Simulation summary

| Formula | System | Theory | Remark | log10 of the ZPE-corrected reverse rate constant in s⁻¹ at 125 °C | log10 of the ZPE-corrected reverse rate constant in s⁻¹ at 400 °C |
|---|---|---|---|---|---|
| regular O atom near the a-Al2O3/a-InGa3Zn2O8 interface | 1.2 Å into the amorphous Al2O3 from interface 2, total charge +1, reaction: O-H → H on another O, sought towards the channel's middle | r2SCAN + transition-state theory with a kT/h prefactor | one path at one site in one model; the products have a lower arrangement; not checked against measurements | -1.1 | 4.9 |